Q: What does r2SCAN+rVV10 give for the point defect Ag$_{\mathrm{Zn}}$ in zinc-blende ZnTe?
A: The shortest Ag–Te bond length, q = 0 is 2.70 angstrom, the Δr(Ag) from the lattice site, q = 0 is 0.02 angstrom, the shortest Ag–Te bond length, q = -1 is 2.70 angstrom and the Δr(Ag) from the lattice site, q = -1 is 0.03 angstrom.